At the r2SCAN meta-GGA level, beta-brass (ZnCu) shows an electron-phonon coupling constant λ of 0.303 and an electrons' mean free path at 300 K of 18.30 nm. At the r2SCAN meta-GGA level, scandium trialuminide in Pm-3m (on the lattice of RhAl3) shows an electron-phonon coupling constant λ of 0.139 and an electrons' mean free path at 300 K of 38.50 nm. At the DFT (PBEsol) level, B2 AlIr in Pm-3m (at 2 GPa) shows an electron-phonon coupling constant λ of 0.100 and an electrons' mean free path at 300 K of 115.0 nm. According to DFT (PBEsol), Nb2AlC MAX phase in P63/mmc (-3% biaxial strain in the (10-10) plane) has an electron-phonon coupling constant λ of 0.346 and an electrons' mean free path at 300 K of 9.895 nm.